Task: estimate the DFT-r2SCAN result for the Ru-Mn-Ga compound Ru2MnGa (P4/mmm).
Answer: real part of the dielectric function at 633 nm -1.3 and imaginary part of the dielectric function at 633 nm 27

Q: What does DFT-r2SCAN give for the La-Ru-Ag-In compound La2RuAgIn (P21/m)?
A: The real part of the dielectric function at 633 nm is -2.1 and the imaginary part of the dielectric function at 633 nm is 21.

Q: What does r2SCAN+rVV10 give for the Ba-Cd-Bi compound BaCdBi2 (I4/mmm)?
A: The real part of the dielectric function at 633 nm is 12 and the imaginary part of the dielectric function at 633 nm is 9.6.

Task: estimate the DFT-r2SCAN result for La4Ir2Cu (C2/m).
Answer: real part of the dielectric function at 633 nm -1.6 and imaginary part of the dielectric function at 633 nm 14

Q: What does DFT-r2SCAN give for the Ru-Ti-In compound Ru2TiIn (P4/mmm)?
A: The real part of the dielectric function at 633 nm is 17 and the imaginary part of the dielectric function at 633 nm is 26.

Task: estimate the DFT-r2SCAN result for the La-Ag-Ga compound La5AgGa4 (P4/mmm).
Answer: real part of the dielectric function at 633 nm -6.5 and imaginary part of the dielectric function at 633 nm 23

Task: estimate the DFT-r2SCAN result for yttrium rhodium boride (Y2Rh6B) (Fm-3m).
Answer: real part of the dielectric function at 633 nm 0.40 and imaginary part of the dielectric function at 633 nm 9.7

Task: estimate the DFT-r2SCAN result for calcium platinum aluminum silicide (Ca2Pt3Al4Si) (P-4m2).
Answer: real part of the dielectric function at 633 nm -5.9 and imaginary part of the dielectric function at 633 nm 21